Computed values

When an O atom (bonded to 2 Ga and 1 Zn at 1.89 to 2.03 Å) in amorphous InGaZnO4 (cooled at 270 K/ps) (defect-free, quenched sample 7) is calculated with LAK on r²SCAN geometries (remark: such values missed their lab check; a learned potential made the glass; the sign means little, as η is near 1), the quadrupole coupling C_Q of ¹⁷O is 4.76 MHz.